Formula & Symmetry & Case & Theory & Surface energy [J/m²] \\
\hline
CuAsTe & Pnma & (011) slab & r2SCAN+rVV10 & 0.50 \\
ScAg3Hg4 & Im-3m & (310) surface & r²SCAN & 0.69 \\